G0W0 from r2SCAN + r2SCAN relaxation energies gives ruthenium in an interstitial position in wurtzite AlN [P63mc] (remark: a lower state may be missing; not converged with the cell's size; less sure for a partly filled d or f shell; the host's gap may be too narrow; not checked against measurements) a transition level above valence band (-1/-2) of 5.37 eV. G0W0 from r2SCAN + r2SCAN+rVV10 relaxation energies gives molybdenum-site nickel in 2H-MoS2 [P63/mmc] (remark: less sure for a partly filled d or f shell; a lower state may be missing; not converged with the cell's size; not checked against measurements) a transition level above valence band (0/-1) of 0.52 eV. r2SCAN with HSE06 band edges gives silicon-site chromium in 3C-SiC [F-43m] (remark: less sure for a partly filled d or f shell; this method missed its lab check) a transition level above valence band (+1/0) of 0.58 eV and a transition level below conduction band (+1/0) of 1.64 eV. In the lab, SiC (4H, P63mc) shows a defect level below the conduction band of 0.18 eV (for Cr, donor). DD-RSH-CAM predicts that arsenic in an interstitial position in zincblende GaP (remark: a lower state may be missing; the guest may have taken a host atom's site; this method missed its lab check) has a transition level above valence band (+1/0) of 1.03 eV and a transition level below conduction band (+1/0) of 1.28 eV. HISS gives hafnium-site silver in monoclinic HfO2 [P21/c] (spin magnetic moments of 0 and 1 μB in charge states -1 and -2, respectively) (remark: this method missed its lab check) a transition level above valence band (-1/-2) of 2.46 eV and a transition level below conduction band (-1/-2) of 4.12 eV. r2SCAN with HSE06 band edges + a hydrogenic model with r2SCAN's band mass gives Zr on Ga's site in ZnInGaO4 [R3m] (remark: less sure for a partly filled d or f shell; the host's gap may be too narrow; this method missed its lab check) a transition level above valence band (+1/0) of 3.00 eV and a transition level below conduction band (+1/0) of 0.03 eV. DD-r2SCAN predicts that aluminum-site manganese in alpha-Al2O3 [R-3c] (ground-state structure at each charge state q) (remark: not checked against measurements) has a transition level above valence band (+1/0) of 3.36 eV, a pressure coefficient of the transition level's height above the valence band (+1/0) of 17 meV/GPa and a pressure coefficient of the transition level's depth below the conduction band (+1/0) of 33 meV/GPa. HSE06 gives Rh on W's site in free-standing monolayer 2H-WSe2 (remark: such values missed their lab check) a transition level above valence band (+2/+1) of -0.33 eV, a transition level below conduction band (+2/+1) of 2.41 eV, a transition level relative to the vacuum level (+2/+1) of -5.81 eV, a transition level above valence band (+1/0) of 0.61 eV, a transition level below conduction band (+1/0) of 1.46 eV and a transition level relative to the vacuum level (+1/0) of -4.86 eV. G0W0 from r2SCAN + r2SCAN+rVV10 relaxation energies gives arsenic-site carbon in α-As2Te3 (Wyckoff letter i, multiplicity 4, bonded to 3 Te, mean bond length 2.67 Å) (remark: a lower state may be missing; spin-orbit coupling matters here, and is left out; a charge may not be stable; not converged with the cell's size; not checked against measurements) a transition level above valence band (0/-1) of 0.67 eV. HISS gives the bismuth–vacancy pair (E center) in diamond cubic Si [Fd-3m] (spin magnetic moments of 2 and 1 μB in charge states +1 and 0, respectively) (remark: the spin is unsure; may be a broken-symmetry spin state; this method missed its lab check) a transition level above valence band (+1/0) of 0.29 eV and a transition level below conduction band (+1/0) of 1.13 eV. DD-r2SCAN gives oxygen-site carbon in beta-Ga2O3 (3-fold Ga-coordinated O site, mean distance 1.87 Å, total magnetic moment 1 μB for q = +5 and 0 μB for q = +4) (remark: it has rearranged away from the named sites; the same atoms are lower as another defect; an unsure charge correction) a transition level above valence band (+5/+4) of 1.37 eV and a transition level below conduction band (+5/+4) of 4.18 eV. HSE06 predicts that oxygen-site selenium in cubic MgO [Fm-3m] (remark: the host's gap may be too narrow) has a transition level above valence band (+1/0) of 1.05 eV and a transition level below conduction band (+1/0) of 5.49 eV. G0W0 from r2SCAN + r2SCAN relaxation energies predicts that platinum in an interstitial position in alpha-Si3N4 [P31c] (remark: a lower state may be missing; spin-orbit coupling matters here, and is left out; less sure for a partly filled d or f shell; an unsure finite-size correction; the host's gap may be too narrow; not converged with the cell's size; not checked against measurements) has a transition level above valence band (+2/+1) of 1.32 eV. DD-RSH-CAM gives S on O's site in cubic Y2O3 [Ia-3] (remark: an unsure finite-size correction; the host's gap may be too wide) a transition level above valence band (+6/+2) of 2.18 eV and a transition level below conduction band (+6/+2) of 4.90 eV. HSE06 gives fluorine in an interstitial position in cubic CeO2 (remark: r2SCAN misplaces the host's 4f levels; a lower state may be missing; the guest may have taken a host atom's site; the host's gap may be too narrow; this method missed its lab check) a transition level above valence band (+3/+1) of 1.19 eV, a transition level below conduction band (+3/+1) of 2.44 eV, a transition level above valence band (+1/-1) of 1.72 eV and a transition level below conduction band (+1/-1) of 1.91 eV. DD-RSH-CAM gives selenium-site silicon in gamma-InSe (site 3a, first coordination shell 3 × In, average site–In distance 2.65 Å) (remark: a charge may not be stable) a transition level above valence band (-1/-2) of 1.32 eV and a transition level below conduction band (-1/-2) of 0.13 eV. dielectric-dependent range-separated hybrid r2SCAN predicts that an adatom of N on free-standing monolayer h-BN (remark: such values missed their lab check) has a transition level above valence band (+1/0) of 1.56 eV, a transition level relative to the vacuum level (+1/0) of -6.29 eV, a transition level above valence band (0/-1) of 3.79 eV and a transition level relative to the vacuum level (0/-1) of -4.06 eV. r²SCAN gives interstitial Ag in alpha-quartz SiO2 [P3221] (in its lowest form at each charge) (remark: a doubtful state; not checked against measurements) a transition level above valence band (+1/-1) of 4.72 eV, a pressure coefficient of the transition level's height above the valence band (+1/-1) of 82 meV/GPa and a pressure coefficient of the transition level's depth below the conduction band (+1/-1) of 12 meV/GPa. DD-RSH-CAM predicts that a substitutional phosphorus atom in cubic C [Fd-3m] (remark: this method missed its lab check) has a transition level above valence band (+1/0) of 4.78 eV and a transition level below conduction band (+1/0) of 0.77 eV. When C (diamond, Fd-3m) is measured, the defect level below the conduction band is 0.6 eV (for P, donor, approximate) and the defect level below the conduction band is 0.59 eV (for P, donor, approximate). r2SCAN+rVV10 gives Sn on Si's site in free-standing monolayer WSi2N4 (remark: an unsure charge correction; such values missed their lab check) a transition level above valence band (-1/-2) of 1.51 eV, a transition level below conduction band (-1/-2) of 0.73 eV and a transition level relative to the vacuum level (-1/-2) of -3.71 eV. HSE06 gives O interstitial in an amorphous Ga-Zn mixed oxide (Ga:Zn = 1:2 by moles of metal) (peroxide site, bond lengths at q = 0: O(1)–Ga 1.89 Å, O(1)–Zn 1.98 Å, O(2)–Zn 1.96 and 1.98 Å) (remark: a learned potential made the glass; not checked against measurements, and a related check on crystals missed; one site in one model) a transition level above valence band (0/-2) of 1.58 eV. r2SCAN+rVV10+SOC predicts that a single hydrogen atom adsorbed on a suspended SnO monolayer (remark: one charge is never the lowest in HSE06 (negative U); such values missed their lab check) has a transition level above valence band (+1/0) of 1.90 eV, a transition level below conduction band (+1/0) of 1.50 eV, a transition level relative to the vacuum level (+1/0) of -3.96 eV, a transition level above valence band (0/-1) of 1.63 eV, a transition level below conduction band (0/-1) of 1.78 eV and a transition level relative to the vacuum level (0/-1) of -4.23 eV. r2SCAN+rVV10 gives substitutional Ge on the S site in freestanding 2H-WS2 monolayer (remark: such values missed their lab check) a transition level above valence band (+1/0) of -0.09 eV, a transition level below conduction band (+1/0) of 2.07 eV, a transition level relative to the vacuum level (+1/0) of -6.05 eV, a transition level above valence band (0/-1) of 1.12 eV, a transition level below conduction band (0/-1) of 0.86 eV and a transition level relative to the vacuum level (0/-1) of -4.84 eV. G0W0 from r2SCAN + r2SCAN relaxation energies predicts that titanium-site molybdenum in rhombohedral ordered PbZr0.5Ti0.5O3 [R3m] (remark: less sure for a partly filled d or f shell; the host's gap is unsure; not converged with the cell's size; not checked against measurements) has a transition level above valence band (+2/+1) of 2.50 eV.